Formula  Symmetry  Case  Method  Remark  γ_surf [J/m²]
MgGa₂SnN₄  I4̄2m  (111) surface  DFT (r2SCAN)  may be polar  2.2
AgW₇Se₁₆  Cm  (001) surface  r2SCAN+rVV10  -  0.2
rock-salt ScSe  -  (001) surface  DFT (r2SCAN)  -  0.4
PbGe4Te4Se  R3m  (11-20) surface  r2SCAN+rVV10  -  0.5
PdSi₁₅B₈P₈  C2  (001) surface  DFT (r2SCAN)  -  1.4
RbBa7W8O32  P1  (101) surface  DFT (r2SCAN)  -  0.5
PrNi₂Bi₂  P4/nmm  (110) surface, non-spin-polarized  DFT (r2SCAN)  -  0.8
PrEuRuH₆  F4̄3m  (110) surface  DFT (r2SCAN)  -  0.7
Hf₃TaAl₂C₂  P3m1  (101̄0) surface  DFT (LDA)  -  2.3
ThPtSi  I4₁md  (112) surface  DFT (r2SCAN)  -  1.3
YMn₁₅Ni₁₆  Fm3̄m  (111) surface  DFT (r2SCAN)  -  2.0
NbW  Cmmm  (112) surface  r2SCAN+rVV10  -  3.5
Mn₂VO₅  C2/c  (001) surface  r2SCAN+rVV10  -  1.0
MgPt₆Cu  Fm3̄m  (111) surface  DFT (r2SCAN)  -  1.6
Sb₂AsSe  Cm  (310) surface  r2SCAN+rVV10  -  0.3
NbPtMoS₇  C2/m  (001) surface  r2SCAN+D4  -  0.4
K₂Th₂Se₅  Cmcm  (010) surface  r2SCAN+rVV10  -  0.5
HfRh3B  Pm-3m  (111) surface  r2SCAN+rVV10  -  2.6
cubic pyrochlore Sc₂Ge₂O₇  -  (331) surface  DFT (r2SCAN)  -  1.7
Ca3Ni2Ga9  Immm  (031) surface, no spin  r2SCAN+rVV10  -  1.2
SrZnO₂  P3₁21  (022̄1) surface  DFT (r2SCAN)  -  1.1
Dy₂Ta₃Ge₄  Pnma  (101) surface  DFT (r2SCAN)  -  1.7
Bi₄TeS₅  Cm  (100) surface  r2SCAN+rVV10  -  0.1
La₃Pt₄In₇  C2/m  (100) surface  DFT (r2SCAN)  -  1.0